DFT results

When the V_Si× defect in FeB-type titanium monosilicide (space group Pnma) (32-atom cell, Si-rich) is calculated with PET-MAD-S 1.6 (machine-learned potential), the formation enthalpy is 2.34 eV.
We ran PBE+D3(BJ) on the Seᵢ× defect in copper monoselenide (CuSe) (space group P4/nmm) (32-atom cell) and found that its DOS near E_F (about ±0.4 eV) is 0.590 states/eV per atom.
When the B_N defect in rock-salt hafnium mononitride (space group Fm3̄m) (1 in 16) is calculated with DFT (r2SCAN), the DOS near E_F (about ±0.4 eV) is 0.283 states/eV per atom.
When MgCd₃O₄ (space group P4̄3m) is calculated with r2SCAN0, the calculated energy gap is 2.81 eV.
We ran rev-vdW-DF2 on the Cr_Ta× defect in CrTaS₄ (space group P6̄m2) (24-atom cell) and found that its average outward breathing displacement of the defect's nearest neighbours is -0.093 angstrom and its largest host-atom relaxation distance is 0.093 angstrom.
When a (001)-oriented YGaO₃ surface (space group C2/m) (12.0 Å film) is calculated with DFT-PBEsol, the E_vac − E_VBM is 6.58 eV.
We ran BLYP on a (0001) thin film of elemental silver (Ag) (about 12 Å thick, with Cu for the outermost Ag) and found that its calculated energy gap is 0.00 eV.
We ran HSE06@PBE on the (110) surface of InAlGaAs3 (space group C2221) (11.0 Å film) and found that its E_vac − E_VBM is 4.79 eV.
We ran DFT-PBEsol on TiCo₆Si₆ (space group P6/mmm) and found that its formation enthalpy is -0.64 eV/atom.
When Ga2NAs (space group Pmn21) is calculated with DFT (r2SCAN) (remark: doubtful: it includes the strain energy of another functional's geometry), the formation enthalpy is -0.24 eV/atom.
When the Ba_Sr defect in cubic Laves phase SrPd₂ (space group Fd3̄m) (12.5% Ba) is calculated with DFT-PBEsol, the lattice parameter along the a axis is 7.799 angstrom, the average nearest-neighbor distance at the 16-coordinate dopant site is 3.288 angstrom and the volumetric strain based on volume per atom is 0.709 %.
We ran DFT-PBE on the Mo_Ta defect in body-centered cubic tantalum metal (1 in 32) and found that its lattice parameter along the a axis is 3.315 angstrom, its average nearest-neighbor distance at the 8-coordinate dopant site is 2.819 angstrom and its volumetric strain based on volume per atom is -0.465 %.